First-principles data

At the vdW-DF3-opt1 level, In₃As₂Sb (Imm2, No. 44) (remark: doubtful: it includes the strain energy of another functional's geometry) shows a formation enthalpy of -0.17 eV per atom.
According to rVV10, HfSH2 (R-3m) has a formation enthalpy of -0.86 eV per atom.
At the HSE06 hybrid DFT level, MoPd₄ (R3̄m, No. 166) (biaxial ε∥ = +0.75%, (0001) plane) shows a theoretical electronic band gap of 0.00 eV.
According to DFT (PBEsol), NiCu₂ (I4/mmm, No. 139) has a D(E) averaged from about 0.2 eV below to about 0.2 eV above EF of 0.671 states/eV per atom and a ⟨vF⟩ of 4.394 10⁵ m/s.
At the r2SCAN meta-GGA level, InGaSSe2 (Cc) (-0.5% biaxial strain in the (010) plane) shows an atomic volume of 26.3 Å^3/atom.
At the HSE06 hybrid DFT level, YSbO4 (I41/a) shows a density of 6.075 g cm⁻³, a mean distance to the closest neighbouring atom of 1.960 angstrom, a lattice parameter a of 5.202 angstrom, a c of 11.10 angstrom and a ⟨d⟩ from the Y site to its 8 NNs of 2.359 angstrom.
According to HSE06 hybrid DFT, HfNb2CN2 (I4mm) has a theoretical electronic band gap of 0.00 eV.
At the r2SCAN+D3(BJ) level, Li₂ZnIn₂Se₄S (Cm, No. 8) shows a theoretical electronic band gap of 1.94 eV.
According to rev-vdW-DF2, MgScCuZn (F-43m) has an atomic volume of 17.0 Å^3/atom.
When BaCl2 (Pnma) is measured, the formation enthalpy is -862.7 kJ/mol (298 K). At the r2SCAN+D3(BJ)-ATM level, hexagonal BaCl₂ shows a formation enthalpy of -3.02 eV per atom.
According to DFT-LDA, NbO (Pm-3m) (-0.5% uniaxial strain along [111]) has a D(E) averaged from about 0.2 eV below to about 0.2 eV above EF of 0.389 states/eV per atom, a strain-induced change in total energy of 0.257 meV atom⁻¹ and a uniaxial stress (tension positive) of -1.458 GPa.
At the DFT (PBEsol) level, CsK₃S₂ (P4̄m2, No. 115) shows a stiffness matrix element C13 of 11.27 GPa, a stiffness matrix element C33 of 32.81 GPa, a stiffness matrix element C44 of 5.11 GPa, a Poisson's ratio νH in the Hill approximation of 0.326, a vL (polycrystal) of 3.412 km/s and a transverse sound velocity vt of the polycrystalline aggregate of 1.735 km/s.
At the HSE06 hybrid DFT level, Cu2HgSiS4 (Pc) (+4.5% shear strain between [001] and [010]) (remark: without LO-TO splitting) shows a maximum zone-center phonon frequency (no LO-TO splitting) of 525 cm^-1.
According to DFT (PBEsol), LaLuZrGa2 (I-4m2) (remark: without LO-TO splitting) has a maximum zone-center phonon frequency (no LO-TO splitting) of 218 cm^-1.
According to HSE06 hybrid DFT, SrCa₃S₄ (P4/mmm, No. 123) (uniaxial [110] strain of -0.75%) has a theoretical Eg^dir of 3.404 eV, a strain-induced change in total energy of 0.526 meV atom⁻¹ and a uniaxial stress (tension positive) of -0.935 GPa.
According to PET-MAD-S 1.6 (machine-learned potential), ScAl₅N₆ (P4̄m2, No. 115) (biaxial ε∥ = -0.8%, (110) plane) has a strain-induced change in total energy of 1.094 meV atom⁻¹ and a ⟨σ∥⟩ (tension positive) of -2.084 GPa.
According to r2SCAN+SOC, MgY2Co2 (Immm) (at 1.5 GPa) has a theoretical electronic band gap of 0.00 eV.
At the HSEsol level, RuRh₄Co₅ (P4/mmm, No. 123) shows a theoretical electronic band gap of 0.00 eV.
According to DFT (PBEsol), Na₂BaO₂ (P3̄m1, No. 164) has a static εr of 16.8.
According to SevenNet-l3i5+D3(BJ) (machine-learned potential), MgCd3Hg2S6 (P3m1) (+0.8% uniaxial strain along [11-20]) has a strain-induced change in total energy of 0.184 meV atom⁻¹ and a uniaxial stress (tension positive) of 0.294 GPa.
In the lab, unstrained YSi2 (phase not stated) shows a band gap of 0 eV (metallic, no gap). According to HISS, ThSi2-type YSi₂ (biaxial ε∥ = +0.5%, (001) plane) has a theoretical electronic band gap of 0.00 eV.
According to HSE06 hybrid DFT, Ba10CaLa (I4/mmm) (+1% biaxial strain in the (100) plane) has a D(E) averaged from about 0.4 eV below to about 0.4 eV above EF of 1.288 states/eV per atom, a strain-induced change in total energy of 0.672 meV atom⁻¹ and a ⟨σ∥⟩ (tension positive) of 0.173 GPa.
According to DFT (PBEsol), C11b Ti₂Pd (biaxial ε∥ = -0.75%, (110) plane) has a D(E) averaged from about 0.2 eV below to about 0.2 eV above EF of 0.606 states/eV per atom, a ⟨vF⟩ of 4.221 10⁵ m/s, a strain-induced change in total energy of 1.294 meV atom⁻¹ and a ⟨σ∥⟩ (tension positive) of -1.893 GPa.
At the DFT (PBEsol) level, Ga₂AlB₂Sb₅ (R3m, No. 160) shows a compression modulus of 64 GPa.
According to rev-vdW-DF2, fluorite-type PtAl2 (Fm-3m) (+1.2% uniaxial strain along [111]) has a wavenumber of the lowest-lying optical phonon at the Brillouin zone centre (negative if imaginary) of 225.6 cm^-1.
According to BLYP+D3, La₃H₂FCl₆ (Cm, No. 8) has a ΔH_mix relative to LaHCl₂ (R3m) and LaFCl₂ (R3m) of 1.547 meV atom⁻¹.
At the DFT-LDA level, PdSnBi2 (Cmmm) (on the lattice of PdSnSb2) shows a D(E) averaged from about 0.2 eV below to about 0.2 eV above EF of 0.520 states/eV per atom.
According to r2SCAN meta-GGA, LiO (C2/m, No. 12) has a static εr of 6.5.
According to DFT (PBEsol), Mg₃Ir₂PtIn₃ (P6̄2m, No. 189) has a formation enthalpy of -0.35 eV per atom.
According to DFT (PBEsol), LiNbIrGa (F-43m) has an average electron effective mass of 0.28 mₑ.
At the HSE06 hybrid DFT level, ScMgLa2 (Pmm2) shows a theoretical electronic band gap of 0.00 eV.
According to HSE06 hybrid DFT, NaLi2AsBr6 (R-3) has a theoretical electronic band gap of 3.93 eV.